Computed values

Formula	Case	Method	Remark	Electronic energy of the doublet relative to the quartet [eV]
gaseous Nb(O)H⁻	quartet, anion of: hydridooxoniobium	ωB97M-V//ωB97X-D3(BJ)	the doublet is spin-contaminated, so the true gap may differ much; a ground state's spin is unsure	0.07
gaseous Mo(OMe)4⁻	quartet, anion of: tetramethoxomolybdenum	r2SCAN-D4//ωB97X-D3(BJ)	a ground state's spin is unsure	0.20
gaseous MoS2⁻	quartet, anion of: molybdenum disulfide	r2SCAN-D4//ωB97X-D3(BJ)	the doublet is spin-contaminated, so the true gap may differ much	0.50
gaseous MoCl3(OtBu)⁻	quartet, anion of: (tert-butoxo)trichloromolybdenum	r2SCAN-D4//ωB97X-D3(BJ)	the doublet is spin-contaminated, so the true gap may differ much	0.48
gaseous CoCl2(PMe3)	name: dichloro(trimethylphosphine)cobalt	ωB97M-V//ωB97X-D3(BJ)	the doublet is spin-contaminated, so the true gap may differ much	0.44
gaseous Re(O)H⁻	quartet, anion of: hydridooxorhenium	r2SCAN-D4//ωB97X-D3(BJ)	the doublet is spin-contaminated, so the true gap may differ much	0.03
gaseous Nb(NEt2)2	name: bis(diethylamido)niobium	B2GP-PLYP-D3(BJ)//ωB97X-D3(BJ)	the doublet is spin-contaminated, so the true gap may differ much	0.41
gaseous FeCpCl(CO)⁻	quartet, anion of: carbonylchloro(cyclopentadienyl)iron	ωB97M-V//ωB97X-D3(BJ)	a ground state's spin is unsure	0.06